Zn₂TaMoO₆ (P2₁/m) | r2SCAN+U | Zn 3d orbital occupancy per atom: 9.9 | centre of gravity of the occupied Zn 3d states with respect to the top of the valence band: -5.89 eV | Ta 5d orbital occupancy per atom: 2.4 | centre of gravity of the occupied Ta 5d states with respect to the top of the valence band: -5.33 eV | Mo 4d orbital occupancy per atom: 4.1 | centre of gravity of the occupied Mo 4d states with respect to the top of the valence band: -2.56 eV
K₂AgUCl₈ (P2/m) | r2SCAN+U | mean atoms-in-molecules (AIM) charge on K: 0.88 e | mean atoms-in-molecules (AIM) charge on Ag: 0.56 e | mean atoms-in-molecules (AIM) charge on U: 2.55 e | mean atoms-in-molecules (AIM) charge on Cl: -0.61 e
Hf₅Zn₄In (P4/mmm) | r²SCAN | elastic tensor component C11: 153 GPa | elastic tensor component C12: 99.1 GPa | elastic tensor component C13: 110 GPa | elastic tensor component C33: 133 GPa | elastic tensor component C44: 81.0 GPa | elastic tensor component C66: 77.1 GPa
Fe6PdPt3 (P21/m) | r²SCAN | first-neighbor distance r(Fe–Fe): 2.45 Å | shortest Fe–Pt bond length: 2.54 Å | shortest Fe–Pd bond length: 2.64 Å
Cs₃Pb₂I₅Cl₂ (I4/mmm) | r2SCAN+rVV10 | heat of formation: -1.40 eV/atom
Y₃Ir (Cmcm) | r²SCAN | ρλ figure of merit along the worst transport axis: 26.8 ×10⁻¹⁶ Ω m² | transport spin polarization P_t: 1 %
Hf₅Ti (P6̄2m) | r²SCAN | electric field gradient V_zz at Ti: 0.90 ×10²¹ V/m² | titanium electric field gradient (EFG) asymmetry parameter: 0.00 | absolute value of the nuclear quadrupole coupling constant of titanium: 5.38 MHz | highest Ti NQR frequency: 1.15 MHz
Sr₂Zn(BO₃)₂ (C2/m) | r²SCAN | rigidity modulus: 48.6 GPa | modulus of elasticity: 127 GPa | Poisson ratio: 0.30 | theoretical density: 4.73 g/cm³ | K: 102 GPa | universal anisotropy factor A_U: 1.7
CuZn2In (P21/m) | r²SCAN | incompressibility: 81 GPa
Sr₂SnBiAs (P2₁/m) | HSE06 | calculated band-gap energy: 0.42 eV
USiAsO (Pmmn) | r²SCAN | net magnetization: 0.00 μB per atom
Mg₆RhPt₅ (Cmmm) | r²SCAN | shortest Mg–Rh bond length: 2.69 Å | shortest Mg–Pt bond length: 2.70 Å